First-principles data

| crystal | space group | case | functional | electron affinity (EA) [eV] | expt. |
|---|---|---|---|---|---|
| wurtzite AlAs | P63mc | (11-20) surface, 6.0 Å film | RPBE+D3 | 4.36 | AlAs (zincblende, F-43m): electron affinity = 3.5 eV (298 K) |